DFT results

crystal & space group & case & method & remark & result & experiment \\
\hline
CuGeSiP$_{3}$ & No. 8 & (20$\bar{1}$) facet, P termination above Cu and, on the other side, Ge termination above P & DFT-r2SCAN & - & average surface formation energy 0.83 J/m²; average isotropic surface stress (positive = tensile) 1.4 N/m & - \\
ScZrAl$_{2}$ & No. 123 & (100) facet, ScZr termination above 2 Al and, on the other side, 2 Al termination above ScZr & DFT-r2SCAN & - & average surface formation energy 1.78 J/m²; average isotropic surface stress (positive = tensile) 1.2 N/m & - \\
Y$_{8}$CuAl$_{3}$ & No. 186 & (10$\bar{1}$0) facet, 2 Y termination above Y and, on the other side, Y termination above Y$_{2}$Al$_{2}$ & DFT-r2SCAN & - & average surface formation energy 1.27 J/m²; average isotropic surface stress (positive = tensile) 0.8 N/m & - \\
normal spinel magnesium aluminum oxide & - & (100) facet, a half layer of Mg termination above 2 O & DFT-r2SCAN & - & average surface formation energy 1.51 J/m²; filled surface-state position with respect to the VB maximum 0.63 eV; energy of the lowest unoccupied surface state below the CBM 1.02 eV; average isotropic surface stress (positive = tensile) 2.8 N/m & MgAl2O4 (spinel, Fd-3m): mean surface energy = 1.8 J/m² (surface enthalpy, average over faces, derived indirectly, oxide melt solution calorimetry) \\
La$_{2}$Cu$_{3}$Ga & No. 69 & (010) facet, LaCu$_{2}$ termination above LaCuGa and, on the other side, LaCuGa termination above LaCu$_{2}$ & DFT-r2SCAN & - & average surface formation energy 1.18 J/m²; average isotropic surface stress (positive = tensile) 0.9 N/m & - \\
CaMn4Al8 & I4/mmm & (101) surface, ending in Al over Mn2Al2 and, on the other side, ending in Al over CaMn2Al2 & DFT-r2SCAN & - & average surface formation energy 1.47 J/m²; average isotropic surface stress (positive = tensile) 0.0 N/m & - \\
Ba$_{3}$Sc$_{2}$Cr$_{2}$As$_{2}$O$_{5}$ & No. 139 & (001) facet, As termination above 2 Cr and, on the other side, Ba termination above 2 O & DFT-r2SCAN & - & average surface formation energy 1.15 J/m²; average isotropic surface stress (positive = tensile) -0.8 N/m & - \\
Y$_{3}$PdPt$_{2}$In$_{3}$ & No. 189 & (10$\bar{1}$0) facet, YPdIn termination above In and, on the other side, In termination above Pt & DFT-r2SCAN & - & average surface formation energy 1.35 J/m²; average isotropic surface stress (positive = tensile) 1.1 N/m & - \\
Mn$_{13}$Si$_{3}$ & No. 99 & (001) facet, Mn termination above 2 Si, Mn, 4 Mn and Mn$_{2}$Si and, on the other side, 4 Mn termination above Mn & DFT-r2SCAN & - & average surface formation energy 1.87 J/m²; average isotropic surface stress (positive = tensile) 0.7 N/m & - \\
Sc$_{4}$Ni$_{2}$IrCu & No. 166 & (0001) facet, Cu termination above Sc and, on the other side, Sc termination above Ni & DFT-r2SCAN & - & average surface formation energy 1.52 J/m²; average isotropic surface stress (positive = tensile) 1.4 N/m & - \\
MgMnPd$_{6}$ & No. 107 & (001) facet, MgPd termination above 2 Pd and, on the other side, 2 Pd termination above MnPd & DFT-r2SCAN & - & average surface formation energy 1.57 J/m²; average isotropic surface stress (positive = tensile) 1.9 N/m & - \\
HZO & No. 115 & (102) facet, a half layer of O termination above a half layer of O and Zr and, on the other side, a half layer of O termination above a half layer of O and Hf & DFT-r2SCAN & - & average surface formation energy 1.26 J/m²; filled surface-state position with respect to the VB maximum 1.13 eV; average isotropic surface stress (positive = tensile) 4.2 N/m & - \\
SrNb4O6 & P4/mmm & (001) surface, ending in Sr over O and, on the other side, ending in 2 O over Nb & DFT-r2SCAN & - & average surface formation energy 1.06 J/m²; average isotropic surface stress (positive = tensile) 0.7 N/m & - \\
Hg$_{2}$Cd & No. 139 & (101) facet, Cd termination above Hg and, on the other side, Hg termination above Hg & DFT-r2SCAN & - & average surface formation energy 0.41 J/m²; average isotropic surface stress (positive = tensile) 0.3 N/m & - \\
C14 SrMg$_{2}$ & No. 194 & (10$\bar{1}$1) facet, Mg termination above Mg and Mg and, on the other side, Sr termination above Sr and 2 Mg & DFT-r2SCAN & - & average surface formation energy 0.69 J/m²; average isotropic surface stress (positive = tensile) 0.3 N/m & - \\
orthorhombic Sr$_{2}$VO$_{4}$ & - & (100) facet, O termination above SrO, V, O, O, V, SrO, O, O, Sr, SrO, SrO, VO, O, O, VO, SrO, SrO, Sr, O and O and, on the other side, O termination above Sr, SrO, SrO, VO, O, O, VO, SrO, SrO, Sr, O and SrO$_{2}$ & r²SCAN+U & The ionisation energy lies outside the usual range, so it may be wrong & average surface formation energy 0.90 J/m²; filled surface-state position with respect to the VB maximum 0.36 eV; energy of the lowest unoccupied surface state below the CBM 0.21 eV; average isotropic surface stress (positive = tensile) 0.2 N/m & - \\
TiRuSi & Ima2 & (110) surface, ending in Ru over Si and, on the other side, ending in Ti over Ru, Ti and RuSi & DFT-r2SCAN & - & average surface formation energy 2.56 J/m²; average isotropic surface stress (positive = tensile) 0.4 N/m & - \\
Ba$_{2}$CoAuN & No. 123 & (100) facet, BaCoN termination above BaAu and, on the other side, BaAu termination above BaCoN & DFT-r2SCAN & - & average surface formation energy 0.64 J/m²; average isotropic surface stress (positive = tensile) 0.7 N/m & - \\
MgCd$_{3}$S$_{4}$ & No. 215 & (210) facet, a half layer of Cd termination above a half layer of S, Mg (out of MgCd) and 2 S and, on the other side, Cd (out of MgCd) termination above a half layer of S, a half layer of Cd and 2 S & r²SCAN+rVV10 & - & average surface formation energy 0.75 J/m²; average isotropic surface stress (positive = tensile) 0.0 N/m & - \\
Fe$_{7}$Zn & No. 139 & (001) facet, 2 Fe termination above 2 Fe and 2 Fe and, on the other side, FeZn termination above 2 Fe & DFT-r2SCAN & - & average surface formation energy 2.01 J/m²; average isotropic surface stress (positive = tensile) 2.1 N/m & - \\
AgAlSeS & No. 9 & (11$\bar{1}$) facet, S termination above Al and, on the other side, Ag termination above S & DFT-r2SCAN & - & average surface formation energy 0.49 J/m²; filled surface-state position with respect to the VB maximum 0.17 eV; average isotropic surface stress (positive = tensile) -0.3 N/m & - \\
CaPd$_{4}$Ag & No. 216 & (111) facet, a half layer of Ag termination above Pd and, on the other side, a half layer of Ag termination above 3 Pd & DFT-r2SCAN & - & average surface formation energy 1.29 J/m²; average isotropic surface stress (positive = tensile) 0.9 N/m & - \\
CdGaSbS & No. 160 & (01$\bar{1}$8) facet, a half layer of CdS termination above GaSb & r²SCAN+rVV10 & - & average surface formation energy 0.67 J/m²; filled surface-state position with respect to the VB maximum 0.39 eV; average isotropic surface stress (positive = tensile) 0.4 N/m & - \\
Ca$_{3}$ZnO$_{4}$ & No. 123 & (210) facet, Ca$_{2}$O$_{2}$ termination above CaZnO$_{2}$ and, on the other side, CaZnO$_{2}$ termination above Ca$_{2}$O$_{2}$ & DFT-r2SCAN & - & average surface formation energy 0.93 J/m²; filled surface-state position with respect to the VB maximum 0.18 eV; energy of the lowest unoccupied surface state below the CBM 0.47 eV; average isotropic surface stress (positive = tensile) 0.3 N/m & - \\